Simulation summary

We ran PBEsol on tetragonal B2TaNbO8 (No. 119) and found that its E_f is -2.75 eV per atom.